{"formula": "dissociative electron ionisation of an isolated ZrH2F molecule into ZrHF⁺, atomic hydrogen and 2 outgoing electrons", "xc": "B2GP-PLYP-D3(BJ)//ωB97X-D3(BJ)", "remark": "not checked against measurements", "thermochemical threshold E_th(0 K) [eV]": 10.14}
{"formula": "the gas-phase dissociative ionization e⁻ + RuO(OH)2 → Ru(OH)2 + O⁺ + 2 e⁻", "xc": "B2GP-PLYP-D3(BJ)//ωB97X-D3(BJ)", "remark": "not checked against measurements; a ground state's spin is unsure", "thermochemical threshold E_th(0 K) [eV]": 18.56}